1. monoclinic TiNb$_2$TaC$_4$ (P2/m), +4.5% uniaxial strain along [100], other dimensions held: DFT (PBE) DOS near E$_F$ (about ±0.2 eV) 0.365 states/eV per atom, E$_{strained}$ − E$_{unstrained}$ 34.71 meV atom⁻¹, σ (uniaxial, tension positive) 21.73 GPa